Computed values

When an O atom (bonded to 1 In and 2 Ga; 3.60 Å from the defect) at interstitial H (charge +1; as a hydroxyl; nearest metals Ga at 2.4 Å, Ga at 2.5 Å, In at 2.5 Å, Ga at 2.6 Å and In at 2.8 Å) in amorphous In-Ga oxide (In:Ga = 1:2) is calculated with r²SCAN (remark: not checked against measurements; a learned potential made the glass; without the cell's charged background, about 0.2 eV higher per unit of positive charge; with the core hole its sign may differ), the initial-state O 1s binding energy relative to the average for oxygen in the defect-free film is -0.04 eV and the initial-state O 1s core-level shift (CLS) from the same atom's binding energy in the pristine structure is 0.16 eV.
When AlH2(N(CH3)2)* on mixed Al/Ru-terminated RuAl(110) is calculated with rev-vdW-DF2 (remark: this method missed its lab check), the adsorption energy, with more negative values meaning stronger binding is -3.82 eV and the ΔE_form (ref. Al(s), CH4(g), NH3(g), H2(g)) is -1.45 eV.
When a Zr atom (bonded to 3 N and 2 C, and to 2 O of the surface) of intact adsorbed ZrCp(NMe2)3 on monoclinic ZrO2(-111) hydroxylated to 4.5 bridged OH groups/nm² (at a coverage of 0.75/nm²) is calculated with HSE06 ΔSCF on r2SCAN+rVV10 geometries (remark: its lab check passed, but had no case like this; partly dissociated, with a bond stretched by over 18%; a bond of the surface opens; less sure for a transition metal in a compound), the Zr 3d5/2 CLS relative to the substrate component is -0.40 eV.
We ran r²SCAN on an added Sb atom in a-La2O3 (mean over the most stable site of each cell) (remark: not checked against measurements; a learned potential made the glass; charge or spin leaves the guest in some cells; an electronic state is unsure; a charge between them is left out, as it didn't stay on the guest) and found that its (3+/5+) thermodynamic transition level above the valence band edge is 0.77 eV.
When an O atom (neighbours Ga at 1.86 Å (which has 5 O), Ga at 1.87 Å (5 O), Ga at 2.06 Å (5 O), Zn at 2.43 Å (5 O)) in a-Ga-Zn-O (cation ratio Ga:Zn = 5:1) (pristine, quenched model 5, 1 eV broadening, energies calibrated against the measured ZnO peak) is calculated with r2SCAN with half a core hole (remark: not checked against measurements; a learned potential made the glass), the oxygen K-edge photoabsorption cross section at peak 1 of 3 is 0.97 Mb, the peak absorption cross section at the oxygen K edge (2nd peak out of 3) is 0.91 Mb and the O K-edge XAS peak height (absolute cross section, 3rd of 3 peaks) is 0.78 Mb.
When a surface O atom (bonded to H and 2 La, and to Al of the adsorbate; 0.2 Å above the adsorbate-free surface's top heavy atom) beside the adsorbed product of the step O-H* + AlCl3 → O-AlCl2* + HCl on hydroxylated (0001) slab of hexagonal La2O3 (OH coverage: 10.0 nm⁻²) (at a coverage of 0.83/nm²) is calculated with r2SCAN on r2SCAN+rVV10 geometries (remark: one of several forms of this termination; the surface is metastable, as it has a lower form; the product may have lower forms), the ground-state Bader charge of O is -1.45 e.
When the band of the antisymmetric Si-C stretch of CH3 bonded to Si (mixed with the rock of CH3 bonded to Si; one mode per cell) at the reacting site before the step O-SiMe3* + GaMe3 → O-GaMe2* + SiMe4 (earlier: SiMe3(NMe2) binds at O-H and loses NMe2 as HNMe2) on low-cristobalite SiO2(101) (single-silanol coverage: 4.9 nm⁻²) (cell covering 1.6 square nanometres) is calculated with r2SCAN+rVV10, the average length of the bonds undergoing the stretching vibration is 1.860 angstrom and the Cartesian spring constant between the bonded atoms along the internuclear axis is 15.3 eV/Å².
We ran ωB97X-D3(BJ) on the gas-phase ligand exchange SiH3N(CH3)2 + SiF4 → SiH2FN(CH3)2 + SiHF3 and found that its Si–H bond distance (reacting bond, first reactant) is 1.49 angstrom, its BO_Mayer(Si–H) of the reacting bond in reactant 1 is 0.95, its Hirshfeld partial charge on the Si atom of the first reactant is 0.34 e, its d(Si–F) of the reacting bond in the second reactant is 1.57 angstrom, its BO_Mayer(Si–F) of the reacting bond in reactant 2 is 1.20 and its Hirshfeld charge on Si in the second reactant is 0.69 e.
We ran r2SCAN on r2SCAN+rVV10 geometries on the reaction Si-N + HCl → Si-Cl + H-N of one molecule with one Si-N bond in amorphous Si4O5N2 (at one 1.71 Å bond picked as typical, with the attacked Si bonded to 1 O and 3 N, and the leaving N to 3 Si at angles of 113° and 119° to the bond) (remark: not checked against measurements; a learned potential made the glass) and found that its energy of the molecular precursor state relative to the gas-phase molecule plus the empty glass is 0.38 eV.
We ran HSE06-D3(BJ)//r2SCAN+rVV10 on the etch step Cl2(g) → Cl (held as an anion, near the surface but with no covalent bond to it) + Cl (on the site's neighbour Ge and the site's own Si), with the surface's Ge-Si (the named bond) parted (the first reaction of Cl2 near the Si-Ge dimer bond of (*Ge)2(*GeCl)SiCl) on Si0.5Ge0.5(100)(2×1) with two Cl per dimer (one on each atom) (near the site: one Ge that starts bonded to Cl at 2.16, Si at 2.40, Si at 2.41 and Si at 2.46 Å, 1.22 nm² cell) (remark: r2SCAN+rVV10 missed its lab check on barriers; another bond may react more easily; one random arrangement of the alloy) and found that its activation energy from the adsorbed state is 0.71 eV, its relative TS energy (separated reactants = 0) is 0.50 eV, its reverse barrier is 0.50 eV and its overall activation energy (maximum energy increase from any state to any subsequent state) is 0.71 eV.
When the H_i-O_i complex in cubic yttrium sesquioxide (charge +1, C1 symmetry, atom: the defect's H, with 1 O and 3 Y as neighbours) is calculated with r²SCAN (remark: the structure may be metastable in r2SCAN), the largest wavenumber from the one-atom partial Hessian (rest of the lattice frozen) is 3219 1/cm, the Einstein-oscillator wavenumber ν̃_E for one atom vibrating along its second-stiffest axis in an otherwise rigid lattice is 945 1/cm and the lowest principal Einstein frequency of the atom with the rest of the lattice held fixed is 814 1/cm.
When H_O (one H on an O site) in amorphous Ga-Sn-Zn oxide with Ga:Sn:Zn = 1:2:4 (mean of the values at the individual sites) is calculated with HISS (remark: a learned potential made the glass; not checked against measurements), the insertion energy per H into the vacancy from H2 gas, empty charge state 0, filled charge state +1, EF = CBM (negative means favourable) is -0.42 eV and the insertion energy per H into the vacancy from H2 gas, empty charge state +2, filled charge state +1, EF = CBM (negative means favourable) is -1.36 eV.